First-principles data

When 9R Li is calculated with PBEsol + Boltzmann transport, the electron mean free path λ along a at 295 K, from the ρλ product and the phonon-limited resistivity is 9.43 nm, the EMFP at 295 K, ∥ c (ρλ product / phonon-limited resistivity) is 9.77 nm, the current-weighted electron mean free path along the a axis at 295 K is 10.1 nm and the current-weighted electron mean free path along the c axis at 295 K is 10.4 nm.
We ran PBEsol + Boltzmann transport on Ta2AlC MAX phase (space group P63/mmc) (remark: the same calculation in r2SCAN missed its lab check) and found that its electron mean free path λ along a at 295 K, from the ρλ product and the phonon-limited resistivity is 10.3 nm, its EMFP at 295 K, ∥ c (ρλ product / phonon-limited resistivity) is 8.82 nm, its current-weighted electron mean free path along the a axis at 295 K is 11.4 nm and its current-weighted electron mean free path along the c axis at 295 K is 9.62 nm.
We ran r2SCAN + Boltzmann transport on YCo2B2 (space group I4/mmm) (remark: this method missed its lab check) and found that its electron mean free path λ along a at 295 K, from the ρλ product and the phonon-limited resistivity is 12.5 nm, its EMFP at 295 K, ∥ c (ρλ product / phonon-limited resistivity) is 10.8 nm, its current-weighted electron mean free path along the a axis at 295 K is 13.0 nm and its current-weighted electron mean free path along the c axis at 295 K is 11.6 nm.
When Cu3Au-type PdCu$_{3}$ is calculated with PBEsol + Boltzmann transport (remark: the same calculation in r2SCAN missed its lab check), the λ$_{mfp}$ at 295 K, from ρλ/ρ$_{e}$-ph is 30.6 nm and the current-weighted electron MFP at 295 K is 33.3 nm.
We ran PBEsol + Boltzmann transport on orthorhombic PdSi (remark: the same calculation in r2SCAN missed its lab check) and found that its electron mean free path λ along a at 295 K, from the ρλ product and the phonon-limited resistivity is 9.38 nm, its electron mean free path λ along b at 295 K, from the ρλ product and the phonon-limited resistivity is 9.28 nm, its EMFP at 295 K, ∥ c (ρλ product / phonon-limited resistivity) is 10.6 nm, its current-weighted electron mean free path along the a axis at 295 K is 9.82 nm, its current-weighted average electronic mean free path in the b direction at 295 K is 9.82 nm and its current-weighted electron mean free path along the c axis at 295 K is 10.9 nm.
When YRu$_{2}$Si$_{2}$ (space group I4/mmm) is calculated with r2SCAN + Boltzmann transport (remark: this method missed its lab check), the electron mean free path λ along a at 295 K, from the ρλ product and the phonon-limited resistivity is 8.78 nm, the EMFP at 295 K, ∥ c (ρλ product / phonon-limited resistivity) is 9.00 nm, the current-weighted electron mean free path along the a axis at 295 K is 9.24 nm and the current-weighted electron mean free path along the c axis at 295 K is 9.47 nm.
When Heusler AgAuZn$_{2}$ is calculated with RPBE + Boltzmann transport (remark: the same calculation in r2SCAN missed its lab check), the λ$_{mfp}$ at 295 K, from ρλ/ρ$_{e}$-ph is 10.4 nm and the current-weighted electron MFP at 295 K is 11.0 nm.
When Ru2NbAl (space group Fm-3m) is calculated with RPBE + Boltzmann transport (remark: the same calculation in r2SCAN missed its lab check; it has a gap in HSE06, so may be no metal), the λ$_{mfp}$ at 295 K, from ρλ/ρ$_{e}$-ph is 32.8 nm and the current-weighted electron MFP at 295 K is 34.5 nm.